Simulation summary

r2SCAN molecular dynamics predicts that the Te primary knock-on atom (PKA) in Sb2Te3 (quintuple-layer tetradymite, 3 bonded Sb, 140 atoms at 0 K with the r2SCAN+rVV10 lattice, PKA direction roughly 3° from [0001], 53° from pointing at a bonded neighbour, its line passing 2.3 Å from the Te atom 3.8 Å ahead) has a greatest kinetic energy of any other atom (after a recoil of 6.91 eV) of 0.7 eV, a greatest kinetic energy of any other atom (after a recoil of 8.29 eV) of 0.7 eV, a greatest kinetic energy of any other atom (after a recoil of 9.95 eV) of 0.8 eV, a greatest kinetic energy of any other atom (after a recoil of 10.9 eV) of 0.8 eV and a greatest kinetic energy of any other atom (after a recoil of 11.9 eV) of 1.0 eV. r2SCAN molecular dynamics gives the Si primary knock-on atom (PKA) in Si2N2O (sinoite structure, axes c < b < a, bonded to 3 N and 1 O, 200-atom cell at 0 K, recoil about 3° off the reverse of one of its bond directions (away from that neighbour), 68° from pointing at a bonded neighbour, 81° from c, passing 1.6 Å from the N atom 0.7 Å ahead) a greatest kinetic energy of any other atom (after a recoil of 24.8 eV) of 4.4 eV, a greatest kinetic energy of any other atom (after a recoil of 29.7 eV) of 6.1 eV, a greatest kinetic energy of any other atom (after a recoil of 35.7 eV) of 4.5 eV, a greatest kinetic energy of any other atom (after a recoil of 39.1 eV) of 2.3 eV and a greatest kinetic energy of any other atom (after a recoil of 42.8 eV) of 2.7 eV.